DFT results

compound, system, functional, remark, O 1s core-electron binding energy (CEBE) from the adsorbate-free substrate's vacuum level on a scale anchored to one measured line [eV], O 1s binding energy shift relative to the substrate peak [eV]
"silanol-terminated SiO2 (α-cristobalite, (101) face) with 4.9 single ≡Si–OH sites per nm²", "surface O atom (bonded to H and Si, and to Al of the adsorbate; donating an H bond to O; level with the adsorbate-free surface's top heavy atom) beside intact adsorbed AlF3, coverage 0.61 per nm²", HSE06 ΔSCF on r2SCAN+rVV10 geometries, "its lab check passed, but had no case like this", 540.46, 2.51